Calculated properties

We ran transition-state theory on rev-vdW-DF2//r2SCAN+rVV10 on the reaction Ru(EtCp)2 → C14H17Ru* + H* (by C-H scission; Ru(EtCp)2 = bis(ethylcyclopentadienyl)ruthenium) at a full inhibitor layer of acetylacetone (enol) (bound by Hacac → C5H7O2* + ½ H2; 2.7 per nm²) on bare W(110) (1.48 nm² cell, gas at 10 Pa) (remark: not checked against measurements; an unconfirmed saddle; with estimated vibrations) and found that its Arrhenius activation energy of the reaction from the adsorbed state (250 °C) is 1.67 eV, its log10 of the rate constant of the reaction from the adsorbed state in s⁻¹ (250 °C) is -3.5, its log10 of the reverse rate constant in s⁻¹ (250 °C) is 8.6 and its log10 of the reaction probability per collision (250 °C) is -16.3.

When an O atom (bonded to 4 In; 3.81 Å from the defect) at an O vacancy holding one H (charge +1; as H on metal; the missing O was bonded to 3 In and 1 Ga; nearest metals Ga at 2.0 Å, In at 2.3 Å, In at 2.4 Å, In at 2.5 Å and In at 2.9 Å) in non-crystalline In–Ga–Zn oxide with [In]:[Ga]:[Zn] = 3:1:1 is calculated with LAK on r2SCAN geometries (remark: such values missed their lab check; a learned potential made the glass), the quadrupole coupling C_Q of ¹⁷O is -2.35 MHz.

When O_i in a-Ga-Zn-O (Ga:Zn = 2:1) (charge -2, as an oxide ion, with O bonded to Ga at 1.85 Å, Ga at 2.01 Å, Ga at 2.06 Å, Ga at 2.07 Å) is calculated with DFT (r2SCAN) (remark: a learned potential made the glass), the highest harmonic wavenumber of the defect's atoms, with the host held is 643 cm-1 and the Bader charge of that O is -1.34 e.

We ran ωB97X-D3(BJ) on the gas-phase abstraction Ni(tmeda)Cl2 + CH3 → Ni(CH3N(CH2)CH2CH2N(CH3)CH3)Cl2 + CH4 (tmeda: tetramethylethylenediamine) (remark: spin-contaminated) and found that its Hirshfeld charge on the Ni in the first product is 0.20 e.

We ran ωB97M-V//ωB97X-D3(BJ) on gaseous AsF2Cl (name: chlorodifluoroarsine) and found that its As 4p share of the extra electron's orbital in the relaxed anion is 76 %, its F 2p share of the extra electron's orbital in the relaxed anion is 12 %, its Cl 3p share of the extra electron's orbital in the relaxed anion is 9 % and its root-mean-square radius of the extra electron's orbital in the relaxed anion is 1.7 Å.

We ran hybrid DFT (HSE06) on a vacancy of Sn in free-standing monolayer SnS (puckered) (remark: one charge is never the lowest in HSE06 (negative U); an unsure charge correction; such values missed their lab check) and found that its transition level above valence band (+2/+1) is 0.24 eV, its transition level below conduction band (+2/+1) is 1.99 eV and its transition level relative to the vacuum level (+2/+1) is -4.97 eV.

When the gas-phase reaction B(OEt)3 + NH3 → B(NH2)(OEt)2 + EtOH is calculated with PBE0-D3(BJ) (remark: not checked against measurements; the barrier from the reactants' complex may be much higher), the activation enthalpy at 298 K (one step, from separated reactants) is 92.4 kJ/mol and the activation entropy at 298 K and 1 bar (one step, from separated reactants) is -153 J/(mol K).

When an N atom (bonded to 4 Mo of the surface) of reacted NF3 (split into N (on Mo) and 3 × F (on Mo)) on clean Mo(110) (coverage 0.89 per nm²) is calculated with PBEsol ΔSCF on r2SCAN+rVV10 geometries (remark: not checked against measurements; other products may be lower), the core-level N 1s binding-energy shift (relative to N bonded to 3 F in gaseous NF3, after adding the adsorbate-free surface's work function) is -12.47 eV.

We ran PBE0-D3(BJ)/SMD//B3LYP-D4 on the aqueous oxidation of the Si-Si bond of SiF-Si across the dimer of a nine-atom cage cut from Si(100) and capped with H (a cluster model of silicon) by H2O2 (3 further explicit waters, etchant at 1 mol/L, multistep oxidation) (remark: this method missed its lab check; the change with temperature is unreliable) and found that its log10 of the Eyring rate per bond in s⁻¹ (80 °C, 1 mol/L of etchant) is 0.6.

When a Ga atom (bonded to 5 O; 3.53 Å from the defect) at an O vacancy holding one H (charge +1; as H on metal; the missing O was bonded to 2 In, 1 Ga and 1 Zn; nearest metals Ga at 2.0 Å, In at 2.3 Å, Zn at 2.3 Å, In at 2.4 Å and Zn at 3.3 Å) in InGaZnO4 (amorphous) is calculated with LAK on r2SCAN geometries (remark: such values missed their lab check; a learned potential made the glass), the quadrupole coupling C_Q of ⁷¹Ga is -19.4 MHz.

We ran DFT (LDA) on monoclinic (P21/c) ZrO2 with Ca on 3.12% of the cation sites and compensating vacancies on 1.56% of the O sites (stress-free, one quasi-random Zr31CaO63 cell) (remark: not checked against measurements) and found that its energy relative to the polar Pca21 phase is -33.6 meV per formula unit.

We ran DFT (r2SCAN) on a Si vacancy near the interface of SiO2 on Si0.75Ge0.25(001) strained to Si (4.8 Å into the Si0.75Ge0.25 from interface 2, at a site bonded to 1 Ge + 3 Si) (remark: one site in one model; a nearby site is lower; a lower state of another sort isn't counted; includes a wider rearrangement of the stack; the same calculation in HSE06 missed its lab check) and found that its effective correlation energy U (charge -1) is 0.39 eV and its effective correlation energy U (charge -2) is 0.43 eV.

We ran DFT (r2SCAN) on S solute atom in the Σ9 (114)/[1-10] symmetric tilt GB of face-centred cubic Cu (one solute atom per 1.08 nm²) (remark: only its sign was checked against measurements) and found that its Rice-Wang change in the work of separation per solute atom (negative if embrittling) (solute left where the cleavage finds it) is -1.37 eV and its change in the work of separation per area (solute left where the cleavage finds it) is -0.20 J/m².

We ran ωB97M(2)//PBE0-D3(BJ) on the gas-phase reaction GeH3(OH) → GeH2 + H2O (remark: not checked against measurements) and found that its activation enthalpy at 298 K (one step) is 247.5 kJ/mol.

When a single Na atom on free-standing graphene with a V4 pore formed by removing a C atom together with its three nearest neighbours, 6 rim atoms each capped by one H is calculated with rev-vdW-DF2 on r2SCAN+rVV10 geometries (remark: the same calculation in r2SCAN+rVV10 missed its lab check), the binding energy (at its deepest site, against the free atom, positive if bound) is 1.32 eV, the energy relative to the free atom (at the transition state for passing through) is -0.68 eV, the energy relative to an adatom on the pristine sheet (at its deepest site) is -0.61 eV and the energy relative to an adatom on the pristine sheet (at the transition state for passing through) is 0.03 eV.

We ran PBE0-D3(BJ)//ωB97X-D3(BJ) on the gas-phase DEA channel Ni(CO)2(py) + e⁻ → Ni(CO)2⁻ + py (py: pyridine) (remark: not checked against measurements; the double hybrid and the other functionals disagree) and found that its thermochemical threshold energy at 0 K is 0.40 eV.

When a pair of neutral Fe and Y atoms in vacuum (lowest electronic state found, spin-unrestricted) is calculated with scalar-relativistic r2SCAN, the expectation value of S² (2 Å apart) is 1.41.

We ran B3LYP-D4/C-PCM with 12 explicit outer waters on Sb(C2O4)(OH)2⁻ (aq) (seesaw, singlet, ligand bound by 2 carboxyl O; ligand, in any protonation state: oxalate) and found that its mean bond length from Sb to the ligand's carboxyl O is 2.253 Å, its mean bond length from Sb to hydroxide is 2.035 Å, its number of hydrogen bonds donated to the outer waters is 2 and its number of hydrogen bonds accepted from the outer waters is 7.

When YNi4Si (space group Cmmm) (with the a axis shorter than b) is calculated with DFT (r2SCAN) (remark: not checked against measurements), the Fermi surface area summed over both spins is 27.3 Å⁻², the mean Fermi velocity is 4.47 ×10⁵ m/s and the density of states at the Fermi level is 0.576 states/(eV atom).

When aqueous [Ga(OH)3-NH2]⁻ (before any attack on the bond shown by the dash) is calculated with B3LYP-D4/C-PCM (remark: continuum solvation is poor at so high a charge), the Ga-N distance (bond to the leaving group) is 1.895 Å.

We ran hybrid DFT (HSE06) on a phosphorus–fluorine defect pair (P_C–F_C) in 4H-silicon carbide (space group P63mc) (in its lowest form at each charge) (remark: not checked against measurements) and found that its change in formation energy at a hydrostatic volume change of -1.5% (charge 0) is 368 meV, its change in formation energy at a hydrostatic volume change of +1.5% (charge 0) is -366 meV, its change in formation energy at -2% biaxial strain in the (001) plane (charge 0) is 290 meV, its change in formation energy at +2% biaxial strain in the (001) plane (charge 0) is -374 meV, its change in formation energy at -1% strain under uniaxial stress along [100] in the most favourable orientation (charge 0) is -19 meV and its change in formation energy at +1% strain under uniaxial stress along [100] in the most favourable orientation (charge 0) is -181 meV.

When HfGe2 (space group Cmcm) (r2SCAN structure, axes c < a < b) is calculated with PBEsol + Boltzmann transport with a constant relaxation time (remark: the same calculation in r2SCAN missed its lab check on Hall coefficients for a constant mean free path; so anisotropic that a polycrystal's value can lie far from the mean), the ordinary weak-field Hall coefficient at 295 K (negative if electron-like) (field along a) is -22.3 ×10⁻¹⁰ m³/C, the ordinary weak-field Hall coefficient at 295 K (negative if electron-like) (field along b) is -3.33 ×10⁻¹⁰ m³/C, the ordinary weak-field Hall coefficient at 295 K (negative if electron-like) (field along c) is -24.7 ×10⁻¹⁰ m³/C and the ordinary weak-field Hall coefficient at 295 K (negative if electron-like) (averaged over directions) is -16.8 ×10⁻¹⁰ m³/C.

When wurtzite GaN with Ca on 8.33% of the cation sites and Si on 8.33% of the cation sites ((0001) film at -2% biaxial strain, one quasi-random Ga40Ca4Si4N48 cell) is calculated with DFT (r2SCAN) (remark: not checked against measurements), the electromechanical coupling kt² is 0.5 %.

When Mg on Co's site in B20 CoSi (space group P213) is calculated with RPBE (remark: not checked against measurements), the relaxation volume is 9.0 Å³, the slope of the formation energy with tensile biaxial strain in the (001) plane is -141 meV/% and the slope of the formation energy with tensile strain under uniaxial stress along [100] is -50 meV/%.